DFT results

[ωB97X-D3(BJ)] gaseous BCl2(NEt2), name: dichloro(diethylamino)borane: Hirshfeld charge on the B atom = 0.15 e, Hirshfeld charge on each Cl atom = -0.10 e, Hirshfeld charge on the diethylamido ligand = 0.04 e
[PBE0-D3(BJ)/SMD//B3LYP-D4] the aqueous cleavage of the Si-C bond of Si(OH)3-CH=CH2 (a cluster model of a low-k film, as made or after a plasma) by water, 3 further explicit waters, in pure water, direct path with no adduct (remark: this method missed its lab check; a lower path may exist): Gibbs energy barrier at 25 °C (largest rise from the reactants or any minimum reached first) = 159.1 kJ/mol, log10 of the Eyring rate per bond in s⁻¹ (25 °C, in pure water) = -15.1
[ωB97X-D3(BJ)] gaseous SnBrI2, name: bromodiiodotin: harmonic wavenumber (mode 1 of 6 in ascending order) = 52 cm-1, harmonic wavenumber (mode 2 of 6 in ascending order) = 59 cm-1, harmonic wavenumber (mode 3 of 6 in ascending order) = 76 cm-1, harmonic wavenumber (mode 4 of 6 in ascending order) = 196 cm-1, harmonic wavenumber (mode 5 of 6 in ascending order) = 235 cm-1, harmonic wavenumber (mode 6 of 6 in ascending order) = 268 cm-1
[r2SCAN+rVV10] isolated Cu adatom on Ru(0001) under 3% biaxial compressive strain: distance to the nearest Ru atom (at its lowest site) = 2.50 Å, height above the clean surface's outermost atom (at its lowest site) = 1.97 Å, Bader charge (at its lowest site) = 0.11 e, magnitude of its Hirshfeld spin moment (at its lowest site) = 0.00 μB, energy in the hcp hollow less that in the fcc hollow = -0.026 eV
[r2SCAN+rVV10] α-PbO2-type TiO2 with 1 Y for Ti and 1 F for O in 16 formula units, lowest arrangement found, stress-free, space group P1 (remark: not checked against measurements; the α-PbO2-type cell's phonons weren't tested): mean bond length of Ti = 1.939 Å, effective coordination number of Ti = 5.4, mean bond length of Y = 2.185 Å, effective coordination number of Y = 5.9
[ωB97M-V/SMD//B3LYP-D4 with 12 explicit outer waters] aqueous [Pd(NO3)(H2O)3]⁺ ion, square planar, singlet, ligand bound by 1 O; ligand, in any protonation state: nitrate: total intrinsic atomic orbital charge on the outer waters = 0.40 e
[r2SCAN ΔSCF on r2SCAN+rVV10 geometries] OH-terminated α-quartz SiO2(0001) with 9.7 OH nm⁻² as geminal silanols, Hf atom (in C12H33HfN4; bonded to 4 N, and to O of the surface) of reacted Hf(NEtMe)4 (turned into C12H33HfN4 (with H from the slab, on O)), θ = 0.70 nm⁻² (remark: not checked against measurements; other products may be lower; less sure for a transition metal in a compound): core-level Hf 4f7/2 binding-energy shift (relative to Hf bonded to 4 N in gaseous Hf(NEtMe)4) = 0.49 eV, initial-state part of the Hf 4f7/2 shift (relative to Hf bonded to 4 N in gaseous Hf(NEtMe)4) = 1.09 eV, final-state (screening) part of the Hf 4f7/2 shift (relative to Hf bonded to 4 N in gaseous Hf(NEtMe)4) = -0.60 eV
[PBE0-D3(BJ) on r2SCAN+rVV10 geometries] organosilicate glass (SiCOH) with one methyl group to each Si (modelled as Si22C22O33H66), reaction Si-CH3 + HF → Si-F + CH4 of one molecule with one Si-CH3 bond, at one 1.84 Å bond picked as typical, with the attacked Si bonded to 3 O and 1 C, and the leaving C to 3 H and 1 Si at angles of 110°, 111° and 112° to the bond (remark: the same calculation in r2SCAN+rVV10 missed its lab check on reaction energies; the glass is a bond-switching model): reaction energy (from the free gas and the empty glass, with the by-product removed to the gas, negative if favourable) = -1.46 eV
[scalar-relativistic ωB97M-V] two-atom system of uncharged Ne and Pt in free space, zero of energy at infinitely separated atoms, lowest electronic state obtained (remark: not checked against measurements; lacks spin-orbit coupling, which matters here): interaction energy (2.6 Å apart) = 0.105 eV, interaction energy (2.8 Å apart) = 0.054 eV
[DD-PBE0 on HSE06 geometries] B4 ZnO, N_O center, charge +2, spin 1/2, about Cs symmetry, nucleus: Zn with 2 O at 1.91 Å, 1 N at 1.93 Å and 2 Zn at 2.75 Å, 1.93 Å from the atom with the most spin (remark: this charge is never the stable one): quadrupole coupling eQVzz/h of ⁶⁷Zn = 47.9 MHz, net spin on the atom (in its Voronoi cell) = 0.003 electrons
[RPBE//r2SCAN+rVV10] (100)-oriented Si0.5Ge0.5 with a 2×1 surface whose dimer atoms each carry one F, etch step (*GeF)(*Si)2SiF + HF(g) → (*Si)2SiF2 + *GeHF (HF breaking the Si-Ge dimer bond), scission of the 2.47 Å bond at the Si center initially coordinated by one F (1.60 Å), two Si (2.35, 2.36 Å) and one Ge (2.47 Å), 1.22 nm² cell (remark: not checked against measurements; one random arrangement of the alloy): adsorption energy before reaction (negative if bound) = -0.08 eV, reaction energy (from the separated reactants to the product) = -0.97 eV
[B2GP-PLYP-D3(BJ)//ωB97X-D3(BJ)] gaseous 2-C4F8, name: (E)-octafluoro-2-butene (remark: not checked against measurements; the ion is twisted about the double bond): anion vertical detachment energy = 2.51 eV